Simulation summary

crystal; space group; functional; electron band mass [m_e]
C13H8N4O; P-1, No. 2; r²SCAN+rVV10; 2.50